Calculated properties

amorphous indium zinc oxide with an atomic In:Zn ratio of 1:3, Zn atom (bonded to 4 O; 3.08 Å from the defect) at an O vacancy holding one H (charge -1; as H on metal; the missing O was bonded to 1 In and 3 Zn; nearest metals Zn at 1.3 Å, In at 2.0 Å, Zn at 2.1 Å, Zn at 2.3 Å and Zn at 3.1 Å) / HSE06 on r²SCAN geometries (remark: such values missed their lab check; a learned potential made the glass; it may ionize in a larger cell; metals trap two of the electrons, and in HSE06 such forms are almost never as stable as charge +1) / quadrupole coupling C_Q of ⁶⁷Zn 15.2 MHz
clean W(110), band of the Mo-O stretch of O bonded to Mo and W (mixed with the W-O stretch of O bonded to Mo and W; one mode per cell) at the reacting site after the step MoO2Cl2 → MoOCl2* + O*, in-plane cell area of 1.1 nm² / rev-vdW-DF2 (remark: not checked against measurements; the product may have lower forms) / infrared intensity (per cell, field normal to the surface) 5.3 km/mol
amorphous Zr2Al2O7, reaction Zr-O + NH3 → Zr-NH2 + H-O of one molecule with one Zr-O bond, at one 2.17 Å bond picked for a low transition state, with the attacked Zr bonded to 7 O, and the leaving O to 1 Al and 2 Zr at angles of 99° and 138° to the bond / rev-vdW-DF2 on r²SCAN+rVV10 geometries (remark: not checked against measurements; a learned potential made the glass; the search is unsure in glasses with a metal) / energy of the molecule beside the bond before it reacts (relative to the free gas and the empty glass) -0.01 eV
Zn2SnO4 (P4122) doped with W on 3.12% of the Zn sites (7.7×10²⁰ cm⁻³), dopants: neutral and periodic, site neighbors: 6 O, lattice: undoped r2SCAN, site symmetry: 2, SOC: off / LAK on r²SCAN geometries (remark: the same calculation in HSE06 missed its lab check) / calculated change in the band gap on doping (between the host-like band edges) 0.043 eV
amorphous gallium zinc oxide with an atomic Ga:Zn ratio of 1:2, Zn atom (bonded to 4 O; 2.36 Å from the defect) at interstitial H (charge +1; as a hydroxyl; nearest metals Zn at 2.4 Å, Zn at 2.4 Å, Zn at 2.4 Å, Ga at 2.6 Å and Zn at 2.8 Å) / DFT-r2SCAN (remark: not checked against measurements; a learned potential made the glass; includes a lasting rearrangement of the glass; without the cell's charged background, about 0.2 eV higher per unit of positive charge; with the core hole its sign may differ) / initial-state Zn 1s binding-energy shift (relative to its element's mean in the defect-free film) -0.20 eV / initial-state Zn 1s binding-energy shift (relative to the same atom without the defect) 0.01 eV
Si(100)-(2×1), with one NH2 and one H on each dimer, and every NH2 on the same side of the row, Ru atom (in O2Ru; bonded to 2 O, and to 3 Si of the surface) of reacted RuO4 (split into ORu (on Si) and 3 × O (on Si)), coverage 0.85 per nm² / PBEsol ΔSCF on r²SCAN+rVV10 geometries (remark: its lab check passed, but had no case like this; its calibration, in a metal, may not carry over; other products may be lower; less sure, as electrons probably drifted into a level that the hole pulls down; less sure for a transition metal in a compound) / core-level Ru 3d5/2 binding energy (from the vacuum level of the adsorbate-free surface, calibrated to one measured line) 283.46 eV
AlN(10-10) passivated with one NH2 group per top-layer Al and one H atom per top-layer N, reaction N-H* + N-Al(NH2)2* → (N)2Al(NH2)* + NH3 (condensation; following N-H* + AlMe3 → N-AlMe2* + CH4 and then N-AlMe2* + NH3 → N-AlMe(NH2)* + CH4 and then N-AlMe(NH2)* + NH3 → N-Al(NH2)2* + CH4; the grafted Al is bonded to one N and one NH2 of the surface), in-plane supercell area of 0.93 nm² / transition-state theory on r²SCAN+rVV10 (remark: not checked against measurements; may be largely strain; the products lie above the transition state) / log10 of the rate constant of crossing the barrier in s⁻¹ (100 °C) 6.3 / log10 of the rate constant of crossing the barrier in s⁻¹ (200 °C) 7.7 / log10 of the rate constant of crossing the barrier in s⁻¹ (300 °C) 8.6 / log10 of the rate constant of crossing the barrier in s⁻¹ (400 °C) 9.3
hydroxylated anatase TiO2(001) at a terminal OH coverage of 4.7 nm⁻², Ti atom (in C2H8NOTi; bonded to O and N, and to 2 O of the surface) of the adsorbed product of the step (O)2Ti(NMe2)2* + H2O → (O)2Ti(NMe2)(OH)* + HNMe2 (earlier: Ti(NMe2)4 binds at O-H and loses NMe2 as HNMe2, then the grafted group loses NMe2 as HNMe2 to another O-H), adsorbed at a surface density of 0.78 × 10¹⁴ per cm² / r²SCAN on r²SCAN+rVV10 geometries (remark: the real surface's full reconstruction is left out; one NMe2 had taken a further hydrogen beforehand, which the equation doesn't show; the product may have lower forms; less sure, as electrons probably drifted into a level that the hole pulls down) / Bader charge of Ti (with the core hole, counting its charge) 2.00 e / adsorbate's gain of Bader electrons with the core hole (which overstates the charge transfer) 0.74
B at the Σ5 (001) twist grain boundary in fcc Cu, one solute atom per 0.64 nm² / RPBE (remark: only its sign in r2SCAN was checked against measurements) / Rice-Wang change in the work of separation per solute atom (negative if embrittling) (solute at its most stable site on either fracture surface) 0.63 eV
clean Mo(110), band of the antisymmetric W-Cl stretch of Cl bonded to Mo and W (one mode per cell) at the reacting site before the step WCl4* → WCl3* + Cl* (earlier: WCl5 dissociates at its bond to Cl), in-plane cell area of 1.1 nm² / DFT-PBEsol (remark: such values missed their lab check in r2SCAN+rVV10) / harmonic wavenumber 311 cm-1
4H-silicon carbide, platinum atom occupying a silicon lattice site, 4H polytype, charge -2, spin 1, on the hexagonal site of Si, about C3v symmetry, nucleus: Pt with 4 C at 2.09 to 2.13 Å, part of the defect and with the most spin / r²SCAN on HSE06 geometries (remark: the ground state is unsure) / net spin on the atom (in its Voronoi cell) 0.721 electrons
gaseous CuClBr, name: bromochlorocopper / binary-encounter-Bethe (BEB) theory on G0W0 levels//ωB97X-D3(BJ) (remark: not checked against measurements) / total electron-impact ionization cross section at 100 eV 9.98 Å² / total electron-impact ionization cross section at 200 eV 8.37 Å² / total electron-impact ionization cross section at 500 eV 5.30 Å² / total electron-impact ionization cross section at 1000 eV 3.35 Å²
vacuum-separated ZrO2 (-111) slab containing 6 cation layers and constructed from the monoclinic structure (space group P21/c), bare surfaces, 1 Al-for-Zr and 1 F-for-O substitutions per 44 Å² cell, dopants in the second cation layer / r²SCAN+rVV10 (remark: not checked against measurements; the k-mesh can miss a band edge) / ionisation energy (face near the dopants) 6.89 eV / ionisation energy (far face) 6.84 eV / electron affinity (face near the dopants) 2.98 eV / electron affinity (far face) 2.93 eV / calculated band gap (counting any surface states) 3.91 eV
silicon vacancy close to the Si(001)/HfO2 interface, 0.3 Å into the Si from interface 2, the lower (001) face of Si against HfO2, at a site bonded to 2 O + 2 Si, Fermi level at the VBM of Si, against Si / DFT-r2SCAN (remark: one site in one model; not converged with the cell's size; not checked against measurements) / formation energy (charge -3) 5.08 eV
(La, Nb) co-doped monoclinic ZrO2 (P21/c) with 6.25% La and 6.25% Nb on the cation sites, epitaxially strained to the (001) plane of the polar phase at +2% biaxial strain, in its own lowest-energy orientation, single Zr28La2Nb2O64 SQS / HSE06 on r²SCAN+rVV10 geometries (remark: not checked against measurements) / highest filled level relative to the polar Pca21 film's (aligned at the anions) 0.02 eV / lowest empty level relative to the polar Pca21 film's (aligned at the anions) -0.10 eV
O vacancy close to the In0.5Ga0.5As(110)/Al2O3 interface, 5.5 Å into the amorphous Al2O3 from interface 2, the lower (110) face of In0.5Ga0.5As against Al2O3, at a site bonded to 3 Al / HISS (remark: one site in one model; shallow levels aren't counted) / stable charge across the gap of In0.5Ga0.5As 0.00 e
the reaction AlH3(N(CH3)3)* → AlH3* + N(CH3)3* on Al-terminated Al3Ti(110) precovered with 15.0 F per nm², 1.4 nm² cell / RPBE//rev-vdW-DF2 (remark: the surface itself rearranges; the layer rearranges into a lower form than its reference; an adsorbed state may be short-lived; it may split as it lands; counts from the reactant's rearranged layer; may include a further rebuilding of the surface) / activation barrier from the adsorbed reactant 1.58 eV
cubic ordered Mg0.75Cd0.25Te [P-43m, No. 215], bismuth atom occupying a cadmium lattice site, alloy with an ordered atomic arrangement / DFT-HSE06 / emission width at 300 K (hole capture at charge 0) 0.50 eV
cluster of 4 Bi atoms on the clean W termination of WC(0001), unreacted on the surface / RPBE (remark: the same calculation in r2SCAN+rVV10 missed its lab check; a larger cell may hold a lower, longer shape) / energy of the heaped or upright form less the flat-lying form 2.48 eV
elementary step Co(CH2CHCH2)(CO)3* + H* → Co(CO)3* + CH3CHCH2* on Co(0001) / rev-vdW-DF2 / Co-C distance in the transition state (breaking bond) 2.26 Å / C-H distance in the transition state (forming bond) 1.52 Å / magnitude of the transition state's imaginary frequency (rigid slab) 973 cm-1 / net Bader charge on the adsorbate in the transition state -1.41 e / zero-point correction to the forward barrier -0.06 eV
alpha-Al2O3 [R-3c], C on Al's site next to Ca on Al's site, charge -3, spin 1/2, about C1 symmetry, nucleus: Al with 6 O at 1.81 to 2.04 Å, 2.78 Å from the atom with the most spin / DFT-HSE06 (remark: the isotropic part lacks core polarization) / isotropic ²⁷Al hyperfine coupling a 40.1 MHz / axial ²⁷Al hyperfine coupling b (A∥ = a + 2b) 2.91 MHz
cubic niobium monocarbide (NbC) [Fm-3m, No. 225], boron interstitial migration, highest-energy TS for 3D migration, B neighbors: 2 C / DFT-r2SCAN / vibrational energy ħω of B in the fixed host (lower of two modes across the path) 116 meV / vibrational energy ħω of B in the fixed host (higher of two modes across the path) 136 meV
decomposition of adsorbed SiI3 to adsorbed SiI2 and adsorbed I on silicon-terminated HfSi(210) (indexed with b < c < a) / rev-vdW-DF2 (remark: further bonds break past the saddle) / Si-I distance in the transition state (breaking bond) 3.34 Å / magnitude of the transition state's imaginary frequency (rigid slab) 2 cm-1 / net Bader charge on the adsorbate in the transition state -0.88 e / zero-point correction to the forward barrier 0.00 eV
tetragonal STO [I4/mcm, No. 140], molybdenum atom occupying a titanium lattice site, charge +1, spin 1/2, about C1 symmetry, nucleus: O with 1 Mo at 1.86 Å, 1 Ti at 2.14 Å and 2 Sr at 2.69 to 2.73 Å, 1.86 Å from the atom with the most spin / DFT-HSE06 (remark: some of the distortion may be the host's own) / isotropic ¹⁷O hyperfine coupling a 3.08 MHz / axial ¹⁷O hyperfine coupling b (A∥ = a + 2b) -1.64 MHz / quadrupole coupling eQVzz/h of ¹⁷O 0.49 MHz / field-gradient asymmetry η 0.88 / net spin on the atom (in its Voronoi cell) -0.016 electrons / net s spin on the atom (in its PAW sphere) -0.001 electrons
Ta(OH)F4 + H2O → Ta(OH)2F3 + HF (gas-phase protonolysis) / ωB97X-D3(BJ) / Ta-F distance (reacting bond in the first reactant) 1.86 Å / Ta-F Mayer bond order (reacting bond in the first reactant) 1.05 / Hirshfeld charge on the Ta in the first reactant 1.00 e / H-O distance (reacting bond in the second reactant) 0.96 Å / H-O Mayer bond order (reacting bond in the second reactant) 1.00
(0001)-oriented hexagonal La2O3 with a hydroxylated surface carrying 10.0 OH sites per nm², O atom (in CHO2; bonded to C, and to La of the surface; accepting 3 H bonds from O) of reacted HCOOH (split into CHO2 (on La) and H (on O)), adsorbed at a surface density of 0.83 × 10¹⁴ per cm² / r²SCAN on r²SCAN+rVV10 geometries (remark: one of several forms of this termination; the surface is metastable, as it has a lower form; other products may be lower; a little less sure, as it converged slowly) / Bader charge of O (with the core hole, counting its charge) -0.74 e / adsorbate's gain of Bader electrons with the core hole (which overstates the charge transfer) 0.15
reaction Ru(hfac)2(CO)2* → Ru(hfac)(CO)2* + hfac* on Ru(0001) precovered with 5.0 O per nm², 1.59 nm² cell, hfac: hexafluoroacetylacetonate / RPBE//rev-vdW-DF2 (remark: the barrier may be too high, as the path starts above the reactants' lowest state; the clean surface was searched harder than the layer; DFT didn't follow the whole path; the clean surface's value is doubtful; it binds differently on the clean surface) / energy of the transition state less that on the clean surface, both relative to the gas 1.63 eV
ZnO with 8.33% cation-site Ca doping in the layered-hexagonal (h-BN-type) phase, layers held planar, epitaxial constraint: wurtzite-phase (0001), biaxial strain +3%, single quasirandom configuration, Zn44Ca4O48 / DFT (LDA) (remark: not checked against measurements) / energy relative to the wurtzite film 104.2 meV per formula unit
rupture of the Si–N linkage of Si(NH2)(OH)2-NH2, a molecular model of silicon nitride, by F⁻ together with NH4⁺ in aqueous medium, 3 additional explicit water molecules, 1 M preassociated etchant, associative pathway / ωB97M-V/SMD//B3LYP-D4 (remark: this method missed its lab check; in ωB97M-V/SMD it lies below a neighboring minimum, so is no barrier from that side) / Gibbs energy of the second transition state relative to the separated reactants (H transfer, 25 °C) 27.3 kJ/mol
alpha-gallium nitride, beryllium atom occupying a gallium lattice site paired with a zinc atom occupying a gallium lattice site, most stable geometry for each charge state / DFT-HSE06 (remark: the pair may not be bound; not checked against measurements) / relaxation volume (charge -2, Fermi level at the valence band top) -4.4 Å³ / relaxation volume (charge -2, Fermi level at the conduction band bottom) -16.6 Å³ / slope of the formation energy with tensile biaxial strain in the (001) plane (charge -2, Fermi level at the valence band top) 129 meV/% / slope of the formation energy with tensile strain under uniaxial stress along [100] (charge -2, Fermi level at the valence band top, minimum over orientations) 40 meV/% / slope of the formation energy with tensile strain under uniaxial stress along [100] (charge -2, Fermi level at the valence band top, maximum over orientations) 47 meV/%
β-phase Ga2O3 (010) facet with a hydroxyl layer of 5.8 terminally bound and 5.8 bridge-bonded OH per nm², Si atom (in C3H9Si; bonded to 3 C, and to O of the surface) of reacted SiMe3Cl (split into C3H9Si (on O) and Cl (on Ga)), adsorbed at a surface density of 0.73 × 10¹⁴ per cm² / HSE06 ΔSCF on r²SCAN+rVV10 geometries (remark: its lab check passed, but had no case like this; other products may be lower) / core-level Si 2p3/2 binding energy (from the vacuum level of the adsorbate-free surface, calibrated to one measured line) 106.43 eV
cubic tantalum nitride (TaN) [Fm-3m, No. 225], free-standing 0.78 nm thick (110) film, 5 atomic layers thick, [001] transport direction, T = 300 K / RPBE on rescaled r²SCAN geometries (remark: not checked against measurements) / ballistic conductance per width 7.92 G₀/nm / ballistic conductance per cross-sectional area 0.783 ×10¹⁵ S/m² / ratio to the bulk's ballistic conductance per area 0.539 / ratio to the bulk's conductivity (at the same constant relaxation time) 0.273 / share of the ballistic conductance in the majority spin channel 50 %